Calculated properties

Calculations on the reaction Ru(CO)₃(PF₃)(g) → Ru(CO)₂(PF₃)(g) + CO(g) with ωB97M-V//ωB97X-D3(BJ) (remark: not checked against measurements) yield a 0 K bond dissociation energy of 1.68 eV.

With ωB97M-V//ωB97X-D3(BJ), we obtain for the unimolecular decomposition of TaCl₄Br(g) to TaCl₄(g) and Br(g) (remark: not checked against measurements) a 0 K bond dissociation energy of 2.74 eV.

Calculations on the gas-phase dissociation B(NH2) → B + NH2 with PBE0-D3(BJ)//ωB97X-D3(BJ) (remark: not checked against measurements) yield a 0 K bond dissociation energy of 5.54 eV.

Calculations on the unimolecular decomposition of GaClBr(g) to GaCl(g) and Br(g) with r²SCAN-D4//ωB97X-D3(BJ) (remark: not checked against measurements) yield a 0 K bond dissociation energy of 1.74 eV.

With PBE0-D3(BJ)//ωB97X-D3(BJ), we obtain for the unimolecular decomposition of PtOBr(g) to PtO(g) and Br(g) (remark: not checked against measurements; a ground state's spin is unsure) a 0 K bond dissociation energy of 2.89 eV.

With B2GP-PLYP-D3(BJ)//ωB97X-D3(BJ), we obtain for the reaction Ni(CO)₃(PF₃)(g) → Ni(CO)₃(g) + PF₃(g) (remark: not checked against measurements) a 0 K bond dissociation energy of 1.60 eV.

Calculations on the gas-phase dissociation SnF → Sn + F with B2GP-PLYP-D3(BJ)//ωB97X-D3(BJ) (remark: not checked against measurements; an atom's spin-orbit lowering may be too small) yield a 0 K bond dissociation energy of 4.90 eV.

Calculations on the gas-phase dissociation Ru(CO)(CNMe) → Ru(CNMe) + CO (CNMe: methyl isocyanide) with CCSD(T)//ωB97X-D3(BJ) (remark: not checked against measurements; some of this molecule's thresholds have a large triples correction; a ground state's spin is unsure) yield a 0 K bond dissociation energy of 2.14 eV.

With CCSD(T)//ωB97X-D3(BJ), we obtain for the reaction GeH(OH)₂(g) → GeH(OH)(g) + OH(g) (remark: not checked against measurements) a 0 K bond dissociation energy of 2.74 eV.

With B2GP-PLYP-D3(BJ)//ωB97X-D3(BJ), we obtain for the gas-phase dissociation SnMe2Br → SnMeBr + CH3 (remark: not checked against measurements) a 0 K bond dissociation energy of 1.28 eV.

Calculations on the reaction MoCl(OH)(g) → MoCl(g) + OH(g) with CCSD(T)//ωB97X-D3(BJ) (remark: not checked against measurements) yield a 0 K bond dissociation energy of 4.09 eV.

Calculations on the unimolecular decomposition of ZrHCl(g) to ZrH(g) and Cl(g) with PBE0-D3(BJ)//ωB97X-D3(BJ) (remark: not checked against measurements; a ground state's spin is unsure) yield a 0 K bond dissociation energy of 5.15 eV.

With PBE0-D3(BJ)//ωB97X-D3(BJ), we obtain for the gas-phase dissociation tBuCOOH → (CH3)3CCO + OH (parent molecule: pivalic acid) (remark: not checked against measurements) a 0 K bond dissociation energy of 4.55 eV.

Calculations on the gas-phase dissociation NiCp(allyl) → NiCp + allyl with PBE0-D3(BJ)//ωB97X-D3(BJ) (remark: not checked against measurements) yield a 0 K bond dissociation energy of 2.89 eV.

Calculations on the gas-phase dissociation GeH3(iBu) → GeH3 + iBu with r²SCAN-D4//ωB97X-D3(BJ) (remark: not checked against measurements) yield a 0 K bond dissociation energy of 2.92 eV.

With B2GP-PLYP-D3(BJ)//ωB97X-D3(BJ), we obtain for the gas-phase dissociation Fe(CO)3(CNMe) → Fe(CO)3 + CNMe (CNMe: methyl isocyanide) (remark: not checked against measurements; a ground state's spin is unsure; spin-contaminated) a 0 K bond dissociation energy of 1.45 eV.